Simulation summary

crystal; symmetry; case; theory; calculated largest eigenvalue gap in the neighborhood of the Fermi level [eV]; calculated E_LUMO − E_HOMO [eV]; experiment
triclinic MgCd2SeTe2; P1; iodine substitutional on selenium (ISe) (next to 2 Cd and 2 Mg), 1/6 substitution; PBEsol+D3(BJ); 0.897; 0.000; -
PbSnS2; R-3m; neutral Sn vacancy, 32-atom cell; HSE06; 0.490; 0.490; undoped PbSnS2 (Pnma): optical gap = 1.05 eV